Crystal  Space group  System  Theory  Remark  Result
YZrO3 (yttrium zirconium oxide)  C2, monoclinic  Ni in an interstitial position  r2SCAN, against HSE06's band edges  -  EC − ED 0.57 eV
ordered CdTe0.2Se0.8  P3m1, trigonal  C in an interstitial position  r2SCAN+rVV10, against HSE06's band edges  -  EC − ED 0.28 eV; acceptor energy level EA measured from the top of the valence band 0.57 eV; deepest defect level measured from the nearest band edge 0.28 eV
ordered W0.5Mo0.5O3  Amm2, orthorhombic  Sn-for-Mo substitution  r2SCAN, against HSE06's band edges  -  EC − ED 1.38 eV; acceptor energy level EA measured from the top of the valence band 1.35 eV; deepest defect level measured from the nearest band edge 1.35 eV
BiIn3S4 (bismuth indium sulfide)  Cc, monoclinic  N in an interstitial position  r2SCAN+rVV10, against HSE06's band edges  -  EC − ED 0.57 eV; acceptor energy level EA measured from the top of the valence band 0.64 eV; deepest defect level measured from the nearest band edge 0.57 eV
monoclinic zirconia  P21/c, monoclinic  Ca-for-Zr substitution  r2SCAN, against HSE06's band edges  -  EC − ED 4.58 eV; acceptor energy level EA measured from the top of the valence band 1.17 eV; deepest defect level measured from the nearest band edge 1.17 eV
Ga2Al4O9  P-3c1  interstitial Na  r2SCAN, against HSE06's band edges  -  EC − ED 0.84 eV; acceptor energy level EA measured from the top of the valence band 5.78 eV; deepest defect level measured from the nearest band edge 0.84 eV
In4GeS4  Pa-3, cubic  H in an interstitial position  a hydrogen-like model (on r2SCAN's band mass)  a hydrogen-like estimate  EC − ED 0.02 eV; deepest defect level measured from the nearest band edge 0.02 eV
zinc-blende GaN  F-43m  interstitial Mg  a hydrogen-like model (on r2SCAN's band mass)  a hydrogen-like estimate  EC − ED 0.03 eV; deepest defect level measured from the nearest band edge 0.10 eV